GGA-PBE gives Ba₂ZrP₂Cl₂ [R3̄m] (treated as non-magnetic) a D_calc of 3.80 g cm⁻³ and an E_coh per atom of 4.47 eV/atom.

r2SCAN meta-GGA gives the bismuth sulfide BiS₉ [P321] (treated as non-magnetic) a D_calc of 2.83 g cm⁻³ and an E_coh per atom of 2.85 eV/atom.

r2SCAN meta-GGA gives the potassium barium iron hydride KBaFeH₇ [P4̄2₁m] (treated as non-magnetic) a D_calc of 2.94 g cm⁻³ and an E_coh per atom of 2.70 eV/atom.

r2SCAN meta-GGA predicts that LiPt6Be [R-3] has a D_calc of 17.11 g cm⁻³, a decomposition energy (negative if stable) of 229 meV per atom, an E_coh per atom of 5.16 eV/atom and a N(E_F) of 0.96 per eV per atom.

r2SCAN meta-GGA gives the manganese cobalt phosphide Mn₂CoP₂ [P4₂/nmc] a D_calc of 5.69 g cm⁻³, a decomposition energy (negative if stable) of 34 meV per atom, an E_coh per atom of 4.16 eV/atom and a N(E_F) of 0.27 per eV per atom.

GGA-PBEsol predicts that the radium barium manganese oxide RaBa₂Mn₂O₈ [R3̄m] has a D_calc of 6.13 g cm⁻³.

r²SCAN+U gives CoMn2F6 [Immm] a D_calc of 4.69 g cm⁻³ and a decomposition energy (negative if stable) of 35 meV per atom.

r²SCAN+rVV10 predicts that the lithium yttrium silver phosphide Li₂YAgP₂ [P3m1] has a D_calc of 4.53 g cm⁻³ and an E_coh per atom of 3.94 eV/atom.